Simulation summary

We ran RPBE on an ordered alloy formed by replacing 1 out of every 16 Si atoms with Pb in Si [Fd-3m] (neutral Si15Pb supercell, space group F-43m) and found that its lattice constant a_avg expressed for the parent unit cell is 5.591 Å.